According to PET-OMat-S (machine-learned potential), Ta₄CuIrAl₄ in #38 has a bulk modulus of 166 GPa.